Simulation summary

* the reaction cyclo[C(CH2CO)CHCHCHCH]* → cyclo[C(CH2)CHCHCHCH]* + CO* on Ir(100): RPBE//rev-vdW-DF2 barrier height from the adsorbed reactant to the transition state 0.62 eV